First-principles data

Formula, Case, Functional, Remark, Result
gaseous MoCl2(NH2), name: amidodichloromolybdenum, binary-encounter-Bethe (BEB) theory on G0W0 levels//ωB97X-D3(BJ), not checked against measurements, electron-impact total ionization cross section (TICS) at 70 eV 15.3 Å²; electron-impact total ionization cross section (TICS) at 100 eV 14.8 Å²; electron-impact total ionization cross section (TICS) at 200 eV 11.5 Å²; electron-impact total ionization cross section (TICS) at 500 eV 6.70 Å²; electron-impact total ionization cross section (TICS) at 1000 eV 4.04 Å²
pristine Pt(111), "F atom (bonded to Pt of the surface; one of 2 alike) of reacted XeF2 (split into Xe (on Pt) and 2 × F (on Pt)), surface coverage 0.94 nm⁻²", r2SCAN ΔSCF on r2SCAN+rVV10 geometries, not checked against measurements; other products may be lower, "F 1s binding energy shift relative to F bonded to Xe in gas-phase XeF2 (work function of the adsorbate-free surface added) -4.15 eV; F 1s BE shift, initial-state part (adsorbate-free surface WF added, reference: F bonded to Xe in gas-phase XeF2) -0.90 eV; electronic relaxation part of the work-function-corrected fluorine 1s XPS shift vs. F attached to Xe in XeF2 vapour (Φ of the adsorbate-free surface added) -3.25 eV"
α-cristobalite SiO2(101) with a single-silanol density of 4.9 nm⁻², "band of the O-H stretch of weakly hydrogen-bonded OH bonded to Si (3 modes per cell) at the reacting site after the step O-SiMe3* + Si2Cl6 → O-Si(SiCl3)Cl2* + SiMe3Cl (earlier: SiMe3(NMe2) binds at O-H and loses NMe2 as HNMe2; SiCl3 = trichlorosilyl), A_cell = 1.6 nm²", DFT (PBEsol), such values missed their lab check in r2SCAN+rVV10; the product may have lower forms, intensity-weighted band centre (harmonic) 3592 cm⁻¹
elementary step CH3CH(CH3)OH(ad) → CH3C(CH3)OH(ad) + H(ad) on acac-modified Rh(111) (ligand density 1.9 nm⁻²), "1.57 nm² cell, acac: acetylacetonate", rev-vdW-DF2, "this method missed its lab check on clean surfaces' barriers; the barrier may be too high, as the path starts above the reactants' lowest state; the clean surface's cell may differ in width", "E_TS(covered) − E_TS(clean), both relative to the gas phase 0.08 eV"
the reaction ScBr3* + Si* → ScBr2* + SiBr* on Sc/Si-terminated ScSi(010) (axes c < a < b), -, harmonic transition-state theory on r2SCAN+rVV10//rev-vdW-DF2, the same calculation in rev-vdW-DF2 missed its lab check on barriers, "log10 k_fwd (s⁻¹ per site, unit coverages) at 200 °C -7.3; log10 k_fwd (s⁻¹ per site, unit coverages) at 300 °C -3.8; log10 k_fwd (s⁻¹ per site, unit coverages) at 400 °C -1.3"
aluminum nitride (AlN), "Si_Al-Zr_Al, charge 0, spin 1, about C1 symmetry, nucleus: Si with 4 N at 1.71 to 1.79 Å, part of the defect, 3.2 Å from the atom with the most spin", DD-PBE0 on HSE06 geometries, -, Voronoi spin population of the atom 0.026 electrons
"Ti silicate Ti-O scission by HF with H3O⁺ (aqueous, cluster model Ti(OSiH3)2(OH)-OSiH3)", "with 3 extra waters treated explicitly, 1 mol L⁻¹ preassembled etchant, metal first coordinates the incoming group", ωB97M-V/SMD//B3LYP-D4, "this method missed its lab check; includes the metal's uptake of water; the metal may hold too few waters; forms with a further bridge, which can be much lower, were left out", electronic energy of the exit-channel complex relative to the separated-reactant asymptote -122.6 kJ mol⁻¹
silicon (Si), "B_i, net charge -1 e", DFT (r2SCAN), "rough, as its electronic state depends on the k-points", smallest eigenvalue of the on-site force-constant matrix of B 7.9 eV/Å²; intermediate principal value of the onsite force-constant tensor Φ_ii of the boron atom 10.0 eV/Å²; maximum principal value of the onsite force-constant tensor Φ_ii of the boron atom 23.4 eV/Å²